Calculated properties

corundum (aluminium oxide), Co interstitial (Co<sub>i</sub>), M<sub>tot</sub> = 2 μ_B at q = +3, M<sub>tot</sub> = 3 μ_B at q = +2, metastable state at q = +3 / HISS (remark: a lower electronic state was found; such values missed their lab check) / emission width at 0 K (electron capture at charge +3): 0.89 eV
tetragonal (P42/nmc) ZrO2 with Ga on 12.5% of the cation sites and Ta on 12.5% of the cation sites, stress-free, one quasi-random Zr24Ga4Ta4O64 cell / r2SCAN+rVV10 / effective coordination number of Ga: 4.4 / mean bond length of Ga: 1.918 Å / effective coordination number of Zr: 6.3 / mean bond length of Zr: 2.131 Å / effective coordination number of Ta: 5.9 / mean bond length of Ta: 2.011 Å
underdense amorphous InGaZnO<sub>4</sub> of density 5.53 g/cm³, Zn atom (bonded to 3 O and 1 H; to 4 O without the defect; 1.74 Å from the defect) at interstitial H (charge -1; as H on metal; nearest metals Zn at 1.6 Å, Zn at 1.7 Å, In at 2.3 Å, Ga at 3.3 Å and Zn at 3.5 Å) / r²SCAN (remark: such values missed their lab check; a learned potential made the glass; usually not the lowest form at this charge) / quadrupole coupling C_Q of ⁶⁷Zn: 37.6 MHz / field-gradient asymmetry η: 0.14
gaseous CoMe⁻, quartet, anion of: methylcobalt / PBE0-D3(BJ)//ωB97X-D3(BJ) (remark: the doublet is spin-contaminated, so the true gap may differ much; a ground state's spin is unsure) / electronic energy of the doublet relative to the quartet: 0.34 eV
gas-phase dissociation MoOCl(OEt)⁺ → MoCl(OEt) + O⁺ / ωB97M-V//ωB97X-D3(BJ) (remark: not checked against measurements) / dissociation energy at 0 K: 12.22 eV
o-phase Hf<sub>0.5</sub>Zr<sub>0.5</sub>O<sub>2</sub>(100) on an amorphous SiO<sub>2</sub> layer, interstitial H (charge +1; 0.4 Å into the orthorhombic Hf0.5Zr0.5O2 from the interface; nearest its centre are H at 0.0 Å, O at 1.0 Å and O at 2.1 Å) in a stack / PBEsol on HSE06 geometries (remark: atoms' shifts narrowly missed their lab check; one small model of the interface; the alloy is an ordered stand-in) / initial-state Zr 3d binding-energy shift caused by the defect (one atom 3.5 Å from the defect's centre): 0.17 eV / initial-state Si 2p binding-energy shift caused by the defect (one atom 3.5 Å from the defect's centre): 0.21 eV / initial-state Si 2p binding-energy shift caused by the defect (one atom 3.6 Å from the defect's centre): 0.32 eV
lone Co adatom on the In-alloyed Ru(0001) surface, with In in 25% of top-layer sites / transition-state theory on RPBE with PBEsol's prefactor (remark: not checked against measurements; the added element's arrangement is assumed; the prefactor is assumed, and may be tenfold off) / rate per path of exchange with a surface atom (25 °C): 8e-13 s⁻¹ / rate per path of exchange with a surface atom (100 °C): 7.3e-08 s⁻¹ / rate per path of exchange with a surface atom (250 °C): 0.033 s⁻¹ / rate per path of exchange with a surface atom (400 °C): 45 s⁻¹
chlorinated monoclinic HfO2(-111), with 9.2 Cl per nm², ligand transfer Cl* + BBr3 → Br* + BClBr2, which hands Br to a top Hf atom (originally bonded to 4 O and 3 Cl), 1.31 nm² cell / r2SCAN+rVV10 (remark: includes the strain of a crowded layer) / Bader charge of the reacting Cl atom at the transition state: -0.73 e / Bader charge of the reacting B atom at the transition state: 1.68 e / Bader charge of the reacting Br atom at the transition state: -0.52 e
amorphous SiO<sub>2</sub> with 4.1 OH/nm², reaction O-H* + Ta(NMe2)5 → O-Ta(NMe2)4* + HNMe2 (Ta(NMe2)5 = pentakis(dimethylamido)tantalum) at a full inhibitor layer of bis(dimethylamino)dimethylsilane (bound by SiMe2(NMe2)2 + H* → SiC4H12N* + C2H7N; 2.1 per nm²), less one molecule per cell,, in-plane cell area 1.45 nm², pressure of the gas 10 Pa / transition-state theory on r2SCAN+rVV10 (remark: not checked against measurements; one patch of a glass that a learned potential made; the reference layer relaxed to a lower form; the slab has a lower form; with estimated vibrations) / Arrhenius activation energy of the reaction from the adsorbed state (250 °C): 0.41 eV / log10 of the prefactor of the reaction from the adsorbed state in s⁻¹ (250 °C): 14.4 / log10 of the rate constant of the reaction from the adsorbed state in s⁻¹ (250 °C): 10.4 / log10 of the reverse rate constant in s⁻¹ (250 °C): 10.8 / log10 of the reaction probability per collision (250 °C): -2.2
AlN:Ca,Hf (8.33 and 8.33 cat%, respectively), layered hexagonal structure with the layers fixed flat, cell and ions relaxed to zero stress, single Al<sub>40</sub>Ca<sub>4</sub>Hf<sub>4</sub>N<sub>48</sub> SQS cell / r2SCAN+rVV10 / effective coordination number of Al: 4.4 / mean bond length of Al: 1.960 Å / effective coordination number of Ca: 4.9 / mean bond length of Ca: 2.221 Å / effective coordination number of Hf: 4.8 / mean bond length of Hf: 2.085 Å
Si(001)-(2×1):H surface, band of the twist of SiH2 bonded to two Si (2 modes per cell) at the reacting site before the step H* + H* → H2(g) (with one atom from each of two neighbouring top atoms that aren't dimerised (SiH-H and SiH-H); each site atom also has an outer H), A<sub>cell</sub> = 2.4 nm² / r2SCAN+rVV10 / harmonic wavenumber of the band's lowest mode: 602 cm-1 / harmonic wavenumber of the band's highest mode: 606 cm-1
a-In–Ga–Zn–O with cation ratio In:Ga:Zn = 1:3:2, O atom (bonded to 2 Ga; to 1 In and 2 Ga without the defect; 2.54 Å from the defect) at interstitial H (charge -1; as a hydroxyl; nearest metals Ga at 2.4 Å, Ga at 2.4 Å, In at 2.6 Å, In at 2.6 Å and Ga at 3.0 Å) / r²SCAN (remark: such values missed their lab check; a learned potential made the glass; it may ionize in a larger cell; metals trap two of the electrons, and in HSE06 such forms are almost never as stable as charge +1) / quadrupole coupling C_Q of ¹⁷O: -4.41 MHz / field-gradient asymmetry η: 0.74